NiCoSnS4 [P4/nmm]
functional: r2SCAN+rVV10
density: 4.51 g/cm³
energy above competing phases: 352 meV/atom
cohesive energy: 3.86 eV/atom
states at Fermi level: 0.58 per eV per atom

AgBi2Te4 [P-3m1]
functional: r2SCAN+rVV10
energy of formation: -0.2 eV per atom

Pd3SV [Cc]
functional: r2SCAN
bulk modulus: 140 GPa

Cu2Au4O3 [C2]
functional: r2SCAN
energy of formation: -0.4 eV per atom

Be17Fe2 [R-3m]
functional: r2SCAN
bulk modulus: 128 GPa

MnScSe12Ti4 [P-31m]
functional: r2SCAN+rVV10
remark: the magnetic order is undecided
largest atomic moment: 3.21 μB
magnetisation: 0.00 T
size of the spin polarisation at Fermi level: 0.00 %
lead of parallel spins over the best other order: -1 meV per magnetic atom

Fe2AlSn [P-3m1]
functional: r2SCAN
density: 6.60 g/cm³
energy above competing phases: 61 meV/atom
cohesive energy: 4.15 eV/atom
states at Fermi level: 0.41 per eV per atom

F6Mn6O6Te [R-3]
functional: r2SCAN
computed least direct gap: 1.85 eV